{"formula": "Mg2CoAl", "sg": "#194", "xc": "HSE06", "bulk modulus [GPa]": 79}
{"formula": "Y2Se3", "sg": "P-3m1", "xc": "LDA+SOC", "bulk modulus [GPa]": 65}
{"formula": "Cd4GeSiO8", "sg": "P2/m", "xc": "SevenNet-l3i5+D3(BJ) (machine-learned potential)", "bulk modulus [GPa]": 173}
{"formula": "Cr2Te3 (chromium(III) telluride)", "sg": "#148", "xc": "SevenNet-0 (machine-learned potential)", "bulk modulus [GPa]": 37}
{"formula": "Mo3GaC2", "sg": "#194", "xc": "r²SCAN", "bulk modulus [GPa]": 233}
{"formula": "Sc3HfCd4", "sg": "P4/mmm", "xc": "MACE-MPA-0 (machine-learned potential)", "bulk modulus [GPa]": 72}
{"formula": "In2Al2AsSb3", "sg": "Fmm2", "xc": "PET-OMat-S (machine-learned potential)", "bulk modulus [GPa]": 46}
{"formula": "IrMn8", "sg": "#139", "case": "cell parameters taken from IrNi8", "xc": "SevenNet-l3i5 (machine-learned potential)", "bulk modulus [GPa]": 337}
{"formula": "AgCu3Al8", "sg": "#21", "xc": "MACE-MPA-0 (machine-learned potential)", "bulk modulus [GPa]": 98}
{"formula": "ZrHfSi", "sg": "#139", "xc": "PBEsol", "bulk modulus [GPa]": 136}
{"formula": "Cu3Co4Ni5", "sg": "#25", "xc": "EAM (force field)", "bulk modulus [GPa]": 168}
{"formula": "Zr3N", "sg": "P6322", "case": "on the lattice of Zr3O", "xc": "PBEsol", "bulk modulus [GPa]": 153}
{"formula": "La4ZrN5", "sg": "I4/m", "xc": "r²SCAN", "bulk modulus [GPa]": 141}
{"formula": "Y3Te2Se2", "sg": "#12", "xc": "PET-OMat-S (machine-learned potential)", "bulk modulus [GPa]": 43}
{"formula": "Nb3W6Mo2", "sg": "#12", "xc": "PET-OMat-S (machine-learned potential)", "bulk modulus [GPa]": 254}
{"formula": "Y3TaSe7", "sg": "Cmcm", "xc": "MACE-MPA-0 (machine-learned potential)", "bulk modulus [GPa]": 52}
{"formula": "BeCd6Se7", "sg": "#146", "xc": "PET-OMAD-S+D3(BJ) (machine-learned potential)", "bulk modulus [GPa]": 59}
{"formula": "Ba4AsTe2Br", "sg": "I4/mmm", "xc": "HSE06", "bulk modulus [GPa]": 28}
{"formula": "ZrPt5Ag2", "sg": "#139", "case": "cell parameters taken from ZrPt5Cu2", "xc": "EAM (force field)", "bulk modulus [GPa]": 283}
{"formula": "9R-zinc sulfide", "xc": "PET-MAD-S 1.6+D3(BJ) (machine-learned potential)", "bulk modulus [GPa]": 78, "expt.": "ZnS (cubic ZnS type, F-43m): bulk modulus 76 GPa (mean cation polyhedral modulus, equals crystal's by symmetry)"}
{"formula": "MgSnSi2O7", "sg": "C2", "xc": "SevenNet-0 (machine-learned potential)", "bulk modulus [GPa]": 142}
{"formula": "ZrPt3", "sg": "#139", "xc": "optB88-vdW", "bulk modulus [GPa]": 218}
{"formula": "NiMn2S4", "sg": "#12", "xc": "PET-OMat-S (machine-learned potential)", "remark": "not the ground state", "bulk modulus [GPa]": 102}
{"formula": "Mn2FeAs", "sg": "F-43m", "xc": "PET-OMat-S (machine-learned potential)", "bulk modulus [GPa]": 186}